Simulation summary

Q: What does HSE06 give for HfTaS2Se2 (space group Cm, no. 8)?
A: The electronic density of states near the Fermi level (within about 0.4 eV) is 0.300 states/eV per atom.